First-principles data

freestanding anatase (I41/amd) TiO$_2$ (112) slab with 10 cation layers, bare by PBEsol on r²SCAN+rVV10 geometries (remark: not checked against measurements; these methods wrongly put other TiO2 phases below rutile) => ΔE vs. bulk rutile (P42/mnm) 96.5 meV per cation, ΔE$_{bulk}$ of the parent crystal vs. rutile (P42/mnm) -63.4 meV per cation